Calculated properties

[r2SCAN+D3(BJ)] tantalum tungsten molybdenum sulfide TaW2MoS8 (P1), neutral vacant sulfur site (site 6 of 8), 24 atoms/cell (remark: doubtful: the average over energy may be far from the value at the Fermi level itself, and can even change the other way): density of states within about 0.4 eV of the Fermi level = 0.135 states/eV per atom
[MVS] Mg2Sr2SiGe (P4mm), neutral vacant magnesium site, 24 atoms/cell: density of states within about 0.4 eV of the Fermi level = 0.329 states/eV per atom
[r2SCAN] cobalt silicide Co3Si (P63/mmc), lithium dopant on a silicon site, x_Li = 16.7% (remark: doubtful: the cells may be in different spin or electronic states, so their differences needn't come from the stated change): density of states within about 0.4 eV of the Fermi level = 0.930 states/eV per atom, net spin moment of the cell = 25.61 μB
[PBEsol] Cr-Pd-Au compound CrPd2Au (P4/mmm), molybdenum dopant on a chromium site, 1 of 8 replaced: density of states within about 0.4 eV of the Fermi level = 0.820 states/eV per atom, spin polarisation near the Fermi level = 74.59 %, net spin moment of the cell = 25.76 μB, largest spin moment on one atom = 3.369 μB
[optB88-vdW] magnesium lanthanum palladium silicide MgLaPdSi2 (I-4m2): density of states within about 0.4 eV of the Fermi level = 0.255 states/eV per atom
[r2SCAN] MnHfAs2 (P-3m1), neutral Hf vacancy, 32-atom cell: density of states within about 0.4 eV of the Fermi level = 0.291 states/eV per atom, spin polarisation near the Fermi level = 21.61 %, net spin moment of the cell = 32.37 μB, largest spin moment on one atom = 4.162 μB
[r2SCAN] calcium tin selenide CaSn4Se6 (Cmm2): density of states within about 0.4 eV of the Fermi level = 0.376 states/eV per atom
[BLYP] ZrHfCSb (P63mc): density of states within about 0.4 eV of the Fermi level = 0.478 states/eV per atom
[PBEsol] Cu8GaSi2 (Immm): density of states within about 0.4 eV of the Fermi level = 0.266 states/eV per atom
[PBEsol] Sn3Sb2As (I4/mmm), neutral tin-on-arsenic antisite defect, 30 atoms/cell: density of states within about 0.4 eV of the Fermi level = 0.471 states/eV per atom
[N12] Mn2Pt3Ni3La4Si8 (C2): density of states within about 0.4 eV of the Fermi level = 0.607 states/eV per atom, spin polarisation near the Fermi level = -2.34 %, largest spin moment on one atom = 2.634 μB
[PBEsol] L21 GaMnCo2, molybdenum dopant on a manganese site, 1 of 8 replaced: density of states within about 0.4 eV of the Fermi level = 0.589 states/eV per atom, spin polarisation near the Fermi level = 62.77 %, net spin moment of the cell = 31.26 μB, largest spin moment on one atom = 2.759 μB